Simulation summary

Q: What does Ziman's formula (on r2SCAN's electron-phonon coupling, with PBEsol's spin-orbit correction) give for Au4W2Ta3Mg3 [P4/mmm] (spin-orbit: if heavy)?
A: The rise of the phonon-limited resistivity with temperature at 300 K in r2SCAN, with any correction for spin-orbit coupling is 0.347 % per K.

Q: What does r2SCAN+rVV10 give for TiTe2O6 [P2_1]?
A: The volume is 14 Å³/atom.

Task: estimate the DFT-r2SCAN result for Sc5CN4 [I4/m] (wavelength: 633, thickness: 10).
Answer: least plasma energy over polarisations 2.74 eV, ratio of the second-greatest to the greatest of the three principal plasma energies 0.63, reflectance at 633 nm 31 %, plasmonic quality −ε1/ε2 at 633 nm 0.00, lightness L* 60 and redness a* 2

Task: estimate the DFT-r2SCAN result for the (100) surface plane of ZnMgBr4 [I4_1cd].
Answer: surface energy 0.2 J/m2

Q: What does DFT-PBEsol give for SiO2 [Ia-3d]?
A: The shear modulus is 34 GPa and the Young's modulus is 90 GPa.
Experimentally, SiO2 (amorphous) has a Young's modulus of 75 GPa (fibre). Experimentally, SiO2 (amorphous, fused silica) has a shear modulus of 31.2 GPa (listed as c44 of the isotropic solid).

Task: estimate the DFT-r2SCAN result for BiAsO3 [P2_1/m].
Answer: mean electron mass 0.60 m_e

Q: What does DFT-r2SCAN give for TaCuAg2Te4 [P-42m] (temperature: 300)?
A: The lattice thermal conductivity in its best direction at 300 K by the Boltzmann equation in r2SCAN is 3.22 W/(m K), the mean lattice thermal conductivity with one isotope of each element at 300 K by the Boltzmann equation in r2SCAN is 2.68 W/(m K), the share of the heat-carrying phonons' scattering that is by four-phonon collisions in r2SCAN at 300 K is 16 %, the free path beyond which half of the heat is carried at 300 K by the Boltzmann equation in r2SCAN is 118.1 nm, the lattice thermal conductivity along a at 300 K by the Boltzmann equation in r2SCAN is 2.39 W/(m K) and the lattice thermal conductivity along b at 300 K by the Boltzmann equation in r2SCAN is 2.39 W/(m K).

Q: What does DFT-r2SCAN give for CoScSb [F-43m]?
A: The root-mean-square Fermi velocity is 2.56 10⁵ m/s, the plasma frequency along a is 3.05 eV, the plasma frequency along b is 3.05 eV and the plasma frequency along c is 3.05 eV.

Q: What does DFT-r2SCAN give for chalcopyrite AlCuS2?
A: The electronic permittivity by r2SCAN is 6.00.

Task: estimate the DFT-PBEsol result for the (11-20) surface of HfZrOsPdSb2 [R3m].
Answer: work function 4.1 eV

Q: What does DFT-HSE06 give for LaBiThO2 [I4mm]?
A: The computed band gap is 0.9 eV.

Task: estimate the DFT-r2SCAN result for TiFeGdPbO6 [P2_1].
Answer: shear modulus 74 GPa and Young's modulus 191 GPa

Task: estimate the r2SCAN+U, quasi-harmonic to first order result for FeBeSiO4 [R-3].
Answer: mean linear thermal expansion at 300 K by r2SCAN+U 2.9 10⁻⁶/K, mean linear thermal expansion from 300 to 1000 K by r2SCAN+U 4.9 10⁻⁶/K, mean Grüneisen parameter at 300 K by r2SCAN+U 0.43 and thermal pressure coefficient at 300 K by r2SCAN+U 1.07 MPa/K

Q: What does DFT-r2SCAN give for Ni2La2Te [R-3m]?
A: The shear modulus is 19 GPa and the Young's modulus is 53 GPa.

Task: estimate the r2SCAN+U result for V2CaO4 [P-1].
Answer: shear modulus 61 GPa and Young's modulus 159 GPa

Q: What does r2SCAN+rVV10 give for Zn3Ta [Pm-3m]?
A: The plasma frequency along a is 4.91 eV, the plasma frequency along b is 4.91 eV, the plasma frequency along c is 4.91 eV and the highest plasma frequency of any direction is 4.91 eV.